At the DFT-PBE level, defect pyrochlore Fe2CsF6 (Fd-3m) shows a total magnetic moment per atom of 0.0 μB per atom.

According to DFT-PBE, ZnLi7B2 (P-6) has a calculated band-gap energy of 0.0 eV.